Simulation summary

Compound	Space group	Theory	Bulk modulus [GPa]
Cd6SSe2Te3	P3m1, no. 156	Stillinger-Weber (force field)	48